First-principles data

KNaMg2As2 in P4mm by GGA-PBE → volume per atom 26 A^3/atom
monoclinic niobium titanium ruthenium oxide (Nb2TiRuO8) in P2/m, No. 10 by SevenNet-l3i5 (machine-learned potential) (remark: without LO-TO splitting) → highest optical phonon frequency at Γ 670 cm⁻¹
rhombohedral ordered Mg0.4Zn0.6S in R3m, No. 160, (0001) biaxial strain, ε_∥ = +3%, ε_⊥ = 0 by GGA-PBE → electron band mass 0.19 m_e
tetragonal ordered HgSe0.5Te0.5 in P4/mmm, No. 123 by GGA-PBEsol → volume per atom 25 A^3/atom
tetragonal FeAg2GeTe4 in I-42m, No. 121 by PET-OMat-S (machine-learned potential) (remark: not the ground state) → lowest q = 0 optical phonon frequency ν_opt (minus sign if imaginary) -51.97 cm⁻¹
hexagonal BiTeCl in P6_3mc, No. 186, uniaxial strain ε = +1.5% along [0001] by LDA → strain energy per atom 0.209 meV per atom, uniaxial tensile stress (negative in compression) 0.306 GPa
rhombohedral Ag-Cu-Al compound Ag3Cu3Al2 in R-3m, No. 166 by EAM (force field) → C11 107.7 GPa, C12 89.14 GPa, C13 61.70 GPa, C33 136.3 GPa, C44 -15.31 GPa
orthorhombic silver cadmium aluminum sulfide (AgCd2AlS4) in Pmn2_1, No. 31, biaxial ε_∥ = +2%, (001) plane by GGA-PBEsol → strain energy per atom 5.318 meV per atom, mean biaxial stress (tension positive) 1.984 GPa
In3ScAl2N6 in P31m by GGA-PBEsol → volume per atom 13 A^3/atom
FeMn2Pb2O8 in P21/m by PBE+U → formation energy from the elements -1.5 eV per atom
orthorhombic thulium europium iridium germanide (TmEuIr2Ge4) in Immm, No. 71 by PBE+U → formation energy from the elements -0.7 eV per atom
BaPbZr2O6 in Amm2 by GGA-PBEsol → calculated band gap E_g 3.5 eV
orthorhombic ordered Zr0.25Ti0.75Si2 in Amm2, No. 38 by r²SCAN → volume per atom 15 A^3/atom
rhombohedral scandium indium gallium oxide (ScIn2GaO6) in R3, No. 146 by GGA-PBE → formation energy from the elements -2.1 eV per atom
CsLuC2O6 in C2/c, at 20 GPa by GGA-PBEsol → electron band mass 1.39 m_e
hexagonal hafnium zirconium tungsten carbide (HfZrWC) in P-6m2, No. 187, uniaxial strain ε = -1% along [0001] by GGA-PBEsol → DOS near E_F (about ±0.2 eV) 0.875 states/eV per atom, strain energy per atom 1.257 meV per atom, uniaxial tensile stress (negative in compression) -2.316 GPa